Q: What does hybrid DFT (HSE06) give for Mn substituting for Cr in a sheet of CrI3 (1 in 8)?
A: The ionization energy is 6.34 eV.

Task: estimate the HSE12 result for the (010) facet of KNa₂P [Pmmn] (9.6 Å film).
Answer: ionization energy 2.96 eV

Q: What does PBEsol+D3(BJ) give for the (100) facet of Ga₂Al₃P₅ [C2] (8.6 Å film)?
A: The ionization energy is 5.06 eV.

Task: estimate the DFT (r2SCAN) result for the (112̄0) facet of LiAuC₂ [P6̄m2] (9.4 Å film).
Answer: ionization energy 6.00 eV

Q: What does hybrid DFT (HSE06) give for the (100) surface of SrSiAs2O8 [C2/m] (3.9 Å film)?
A: The ionization energy is 6.56 eV.

Task: estimate the hybrid DFT (HSE06) result for the (112̄0) facet of InCrO₂ [R3̄m] (6.0 Å film).
Answer: ionization energy 4.11 eV

Task: estimate the HSE03 result for P incorporated on the O sublattice (3-fold site) in a sheet of PdSeO₃ (1 in 18) (remark: doubtful).
Answer: ionization energy 5.80 eV

Task: estimate the HISS result for the (010) facet of Bi₂S₂Se [Immm] (13.8 Å film).
Answer: ionization energy 5.90 eV

Q: What does DFT-LDA give for the (110) facet of SnGe₃ [Imm2] (11.9 Å film, hydrogen-capped)?
A: The ionization energy is 4.21 eV.

Task: estimate the hybrid DFT (HSE06) result for the (010) facet of GaO [Immm] (6.0 Å film).
Answer: ionization energy 5.82 eV

Q: What does HLE17 give for the (010) facet of GaAlBAs₃ [Cm] (7.5 Å film)?
A: The ionization energy is 6.34 eV.

Task: estimate the DFT (PBEsol) result for the (010) facet of CsTlTeSe₂ [C2/m] (5.4 Å film).
Answer: ionization energy 3.75 eV